First-principles data

| compound | method | log₁₀ of contact resistivity ρ_c in Ω-cm² |
|---|---|---|
| B-for-Si substitution at plane 3, site 1 (4-fold coordinated by Si) in a-Ti₀.₅₀Si₀.₅₀-on-Si contact sample 21 | a tunnelling model on r²SCAN (VASP, relaxed, k points: 6) | -9.39 |